DFT results

Q: What does r²SCAN+rVV10 give for the reaction Hf(MeCp)2Me(OMe) → Hf(MeCp)2(OMe)* + Me* (Hf(MeCp)2Me(OMe) = methoxo(methyl)bis(methylcyclopentadienyl)hafnium) at a full inhibitor layer of butanal (bound by butanal → C4H7O* + ½ H2; 3.8 per nm²) on Ru(0001) (clean surface) (A = 1.57 nm² per cell)?
A: The reacting Hf-C distance at the transition state is 3.16 Å and the reacting C-Ru distance at the transition state is 2.31 Å.